Calculations on orthorhombic intermetallic CaNi2Pd2Ga6 (space group Amm2, no. 38) with HSE06 hybrid DFT (remark: doubtful: it includes the strain energy of another functional's geometry) yield an energy of formation of -0.57 eV/atom.

With TM, we obtain for TiCo2Si6 (space group P-3m1) (-3% biaxial strain in the (11-20) plane, other dimensions held) a density of states within about 0.2 eV of the Fermi level of 0.342 states/eV per atom.

With AM05, we obtain for Ta2Se3 (space group P21/m) a density of states within about 0.2 eV of the Fermi level of 0.434 states/eV per atom.

With r2SCAN meta-GGA, we obtain for Sc5AgSe8 (space group I-4) an energy of formation of -1.70 eV/atom.